Simulation summary

Q: What does diffusion Monte Carlo on cohesion (with LDA's fixed nodes, against r²SCAN+rVV10) give for B4C [Cm]?
A: The correction by diffusion Monte Carlo to the cohesive energy is -0.21 eV per atom.

Task: estimate the DFT (r2SCAN) result for Y2Ni2BiSb [Cm].
Answer: volume 21.7 Å³/atom

Q: What does DFT (r2SCAN) give for B2 AuZn [Pm-3m]?
A: The energy above competing phases is 11 meV/atom.

Q: What does r²SCAN0 give for LiHB2O4 [P1]?
A: The calculated band gap is 10.30 eV.